Q: What does BEEF-vdW give for Fe2Ir [C2/m] (remark: doubtful: it includes the strain energy of another functional's geometry)?
A: The E_form is 0.0 eV/atom.